First-principles data

* InGa3Se6 in P1, triclinic: evGW0 calculated band gap 2.39 eV